First-principles data

Q: What does r²SCAN+U give for Sr6NiRu2O12 in C2/m, No. 12?
A: The pressure derivative of the band gap is -20.7 meV/GPa, the calculated change in band gap per unit volumetric strain is 2.62 eV, the logarithmic volume derivative of the magnetic moment is 0.22 and the bulk modulus is 126 GPa.

Q: What does r2SCAN meta-GGA give for Sn2Nb2O7 in Fd-3m, No. 227?
A: The pressure derivative of the band gap is -18.4 meV/GPa, the calculated change in band gap per unit volumetric strain is 2.80 eV, the calculated direct band gap deformation potential ∂Eg,dir/∂ln V is 2.52 eV and the bulk modulus is 153 GPa.

Task: estimate the r2SCAN meta-GGA result for Pb2(SeO4)F2 in C2/c, No. 15.
Answer: pressure derivative of the band gap -45.7 meV/GPa, calculated change in band gap per unit volumetric strain 2.91 eV, calculated direct band gap deformation potential ∂Eg,dir/∂ln V 1.46 eV and bulk modulus 63.8 GPa

Task: estimate the r²SCAN+rVV10 result for Sc2OCl2 in C2/m, No. 12.
Answer: pressure derivative of the band gap -16.3 meV/GPa, calculated change in band gap per unit volumetric strain 0.52 eV, calculated direct band gap deformation potential ∂Eg,dir/∂ln V 0.64 eV, logarithmic volume derivative of the magnetic moment 0.05 and bulk modulus 32.1 GPa

Q: What does r²SCAN+rVV10 give for Cs3LaAc2S6 in C2/m, No. 12?
A: The pressure derivative of the band gap is -35.0 meV/GPa, the calculated change in band gap per unit volumetric strain is 1.38 eV, the calculated direct band gap deformation potential ∂Eg,dir/∂ln V is 1.17 eV and the bulk modulus is 39.4 GPa.

Task: estimate the r2SCAN meta-GGA result for AgCoS2 in R-3m.
Answer: pressure derivative of the band gap -16.7 meV/GPa, calculated change in band gap per unit volumetric strain 1.63 eV, calculated direct band gap deformation potential ∂Eg,dir/∂ln V -0.13 eV and bulk modulus 97.4 GPa

Task: estimate the r²SCAN+rVV10 result for C2H8Cl5Hg2N in P2_1/c, No. 14.
Answer: pressure derivative of the band gap -135 meV/GPa, calculated change in band gap per unit volumetric strain 1.82 eV, calculated direct band gap deformation potential ∂Eg,dir/∂ln V 1.61 eV and bulk modulus 13.5 GPa

Task: estimate the r2SCAN meta-GGA result for La2CuAlS5 in Cmc2_1, No. 36.
Answer: pressure derivative of the band gap -30.3 meV/GPa, calculated change in band gap per unit volumetric strain 2.10 eV, calculated direct band gap deformation potential ∂Eg,dir/∂ln V 1.12 eV and bulk modulus 69.5 GPa

Task: estimate the r²SCAN+rVV10 result for C11H11ClN2O3 in P-1, No. 2.
Answer: pressure derivative of the band gap -95.0 meV/GPa, calculated change in band gap per unit volumetric strain 1.29 eV, calculated direct band gap deformation potential ∂Eg,dir/∂ln V 0.95 eV and bulk modulus 13.6 GPa

Q: What does r²SCAN+rVV10 give for MgCdTe2 in Pm?
A: The pressure derivative of the band gap is 93.7 meV/GPa, the calculated change in band gap per unit volumetric strain is -2.12 eV, the calculated direct band gap deformation potential ∂Eg,dir/∂ln V is -2.12 eV and the bulk modulus is 22.7 GPa.

Q: What does r2SCAN meta-GGA give for SrAl4S7 in Pmn2_1, No. 31?
A: The pressure derivative of the band gap is -225 meV/GPa, the calculated change in band gap per unit volumetric strain is 4.50 eV and the bulk modulus is 20.0 GPa.

Task: estimate the r2SCAN meta-GGA result for Ca2RhNbO6 in P21/c.
Answer: pressure derivative of the band gap 11.7 meV/GPa, calculated change in band gap per unit volumetric strain -2.18 eV, calculated direct band gap deformation potential ∂Eg,dir/∂ln V -2.09 eV and bulk modulus 186 GPa

Q: What does r2SCAN meta-GGA give for BaNdZn3GaO7 in P6_3mc, No. 186 (remark: 4f levels left out)?
A: The pressure derivative of the band gap is 22.7 meV/GPa, the calculated change in band gap per unit volumetric strain is -2.79 eV, the calculated direct band gap deformation potential ∂Eg,dir/∂ln V is -2.79 eV and the bulk modulus is 123 GPa.

Q: What does r²SCAN+rVV10 give for C15H13Cl4N3Zn in Imm2?
A: The pressure derivative of the band gap is -163 meV/GPa, the calculated change in band gap per unit volumetric strain is 2.30 eV, the calculated direct band gap deformation potential ∂Eg,dir/∂ln V is 2.30 eV and the bulk modulus is 14.1 GPa.

Q: What does r2SCAN meta-GGA give for KHTeOF4 in P2_1, No. 4?
A: The pressure derivative of the band gap is 20.0 meV/GPa, the calculated change in band gap per unit volumetric strain is -0.40 eV, the calculated direct band gap deformation potential ∂Eg,dir/∂ln V is 0.04 eV and the bulk modulus is 19.8 GPa.

Experiment gives HgSe (F-43m) a bulk modulus of 48.3 GPa.
Q: What does r²SCAN+rVV10 give for cinnabar-type mercury selenide in P3_221, No. 154?
A: The pressure derivative of the band gap is -150 meV/GPa, the calculated change in band gap per unit volumetric strain is 3.79 eV, the calculated direct band gap deformation potential ∂Eg,dir/∂ln V is 3.51 eV and the bulk modulus is 25.2 GPa.

When CaSO4·2H2O (C2/c) is measured, the bulk modulus is 42.5 GPa (gypsum, single crystal, 298 K, adiabatic).
Q: What does r²SCAN+rVV10 give for gypsum (CaSO4·2H2O)?
A: The pressure derivative of the band gap is 124 meV/GPa, the calculated change in band gap per unit volumetric strain is -6.15 eV, the calculated direct band gap deformation potential ∂Eg,dir/∂ln V is -6.33 eV and the bulk modulus is 49.7 GPa.

Task: estimate the r2SCAN meta-GGA result for Ca5Sn2Sb in I4/mcm, No. 140.
Answer: pressure derivative of the band gap 20.2 meV/GPa, calculated change in band gap per unit volumetric strain -0.73 eV, calculated direct band gap deformation potential ∂Eg,dir/∂ln V -0.73 eV, logarithmic volume derivative of the magnetic moment 0.03 and bulk modulus 36.2 GPa

Task: estimate the r²SCAN+rVV10 result for tartaric acid (C4H6O6) in P2_1, No. 4.
Answer: pressure derivative of the band gap -66.4 meV/GPa, calculated change in band gap per unit volumetric strain 1.29 eV, calculated direct band gap deformation potential ∂Eg,dir/∂ln V 1.20 eV and bulk modulus 19.4 GPa

Q: What does r²SCAN+U+rVV10 give for Al2VCl8 in C2/c, No. 15?
A: The pressure derivative of the band gap is -19.3 meV/GPa, the calculated change in band gap per unit volumetric strain is 0.22 eV, the calculated direct band gap deformation potential ∂Eg,dir/∂ln V is 0.22 eV, the logarithmic volume derivative of the magnetic moment is 0.00 and the bulk modulus is 11.5 GPa.

Q: What does r2SCAN meta-GGA give for NaPr2(SO4)2F3 in C2/c (remark: 4f levels left out)?
A: The pressure derivative of the band gap is 69.2 meV/GPa, the calculated change in band gap per unit volumetric strain is -6.39 eV, the calculated direct band gap deformation potential ∂Eg,dir/∂ln V is -6.53 eV and the bulk modulus is 92.3 GPa.

Task: estimate the r²SCAN+rVV10 result for BaP3 in C2/m, No. 12.
Answer: pressure derivative of the band gap -34.1 meV/GPa, calculated change in band gap per unit volumetric strain 1.63 eV, calculated direct band gap deformation potential ∂Eg,dir/∂ln V 2.27 eV and bulk modulus 47.7 GPa

Task: estimate the r2SCAN meta-GGA result for Sr3La4O9 in Cc.
Answer: pressure derivative of the band gap -8.9 meV/GPa, calculated change in band gap per unit volumetric strain 0.88 eV, calculated direct band gap deformation potential ∂Eg,dir/∂ln V 0.66 eV and bulk modulus 98.5 GPa

Experiment gives MgO (Fm-3m) a bulk modulus of 159.9 GPa (isothermal, acoustic).
Q: What does r2SCAN meta-GGA give for h-BN-type magnesium oxide?
A: The pressure derivative of the band gap is 38.5 meV/GPa, the calculated change in band gap per unit volumetric strain is -5.30 eV, the calculated direct band gap deformation potential ∂Eg,dir/∂ln V is -5.30 eV and the bulk modulus is 137 GPa.

Q: What does r²SCAN+rVV10 give for La2SeS2 in Immm, No. 71?
A: The pressure derivative of the band gap is -32.8 meV/GPa, the calculated change in band gap per unit volumetric strain is 1.65 eV, the calculated direct band gap deformation potential ∂Eg,dir/∂ln V is 2.19 eV and the bulk modulus is 50.3 GPa.

Task: estimate the r2SCAN meta-GGA result for AlNb3(AsO4)6 in R3, No. 146.
Answer: pressure derivative of the band gap -7.3 meV/GPa, calculated change in band gap per unit volumetric strain 0.28 eV, calculated direct band gap deformation potential ∂Eg,dir/∂ln V 0.34 eV and bulk modulus 38.8 GPa

Q: What does r²SCAN+U give for ZnV3O8 in Iba2, No. 45?
A: The pressure derivative of the band gap is -28.8 meV/GPa, the calculated change in band gap per unit volumetric strain is 3.46 eV, the calculated direct band gap deformation potential ∂Eg,dir/∂ln V is 3.40 eV, the logarithmic volume derivative of the magnetic moment is 0.34 and the bulk modulus is 120 GPa.

Task: estimate the r²SCAN+U result for CuNi2Ti3(PO4)6 in P1, No. 1.
Answer: pressure derivative of the band gap 1.1 meV/GPa, calculated change in band gap per unit volumetric strain -0.16 eV, calculated direct band gap deformation potential ∂Eg,dir/∂ln V -0.16 eV, logarithmic volume derivative of the magnetic moment -0.04 and bulk modulus 138 GPa

Task: estimate the r2SCAN meta-GGA result for Zr3Ni4Bi2Sb2 in I-42m, No. 121.
Answer: pressure derivative of the band gap 10.0 meV/GPa, calculated change in band gap per unit volumetric strain -1.10 eV, calculated direct band gap deformation potential ∂Eg,dir/∂ln V -0.95 eV and bulk modulus 110 GPa

Task: estimate the r²SCAN+rVV10 result for BaGeP2 in I-42d.
Answer: pressure derivative of the band gap -30.8 meV/GPa, calculated change in band gap per unit volumetric strain 1.51 eV, calculated direct band gap deformation potential ∂Eg,dir/∂ln V 5.20 eV and bulk modulus 49.0 GPa

Task: estimate the r²SCAN+rVV10 result for AuPS2 in Pm, No. 6.
Answer: pressure derivative of the band gap -5.9 meV/GPa, calculated change in band gap per unit volumetric strain 0.14 eV, calculated direct band gap deformation potential ∂Eg,dir/∂ln V -0.24 eV and bulk modulus 23.7 GPa

Task: estimate the r²SCAN+rVV10 result for BaBiSe3 in P2_12_12_1, No. 19.
Answer: pressure derivative of the band gap -61.6 meV/GPa, calculated change in band gap per unit volumetric strain 2.01 eV and bulk modulus 32.6 GPa